DFT results

A vacancy of O next to a vacancy of O in theta-Al2O3 in C2/m (in its lowest form at each charge) was studied in DD-r2SCAN (remark: its two charges lie on unlike sites or axes; not checked against measurements), where its (2+/0) level relative to the valence band maximum equals 4.61 eV, its dε(+2/0)/dP, referenced to the VBM equals -17 meV/GPa and its d[EC − ε(+2/0)]/dP equals 62 meV/GPa.
Within r2SCAN+rVV10 with HSE06 band edges, a Zn_Mo center in 3R-MoS2 is found to have a (0/−) level relative to the valence band maximum of 0.33 eV, a (0/−) level's depth below the conduction band minimum of 1.09 eV, a (−/2−) level relative to the valence band maximum of 0.98 eV and a (−/2−) level's depth below the conduction band minimum of 0.45 eV.